Simulation summary

When SrC6 (P63/mmc) is calculated with r2SCAN meta-GGA, the bulk modulus B is 146 GPa.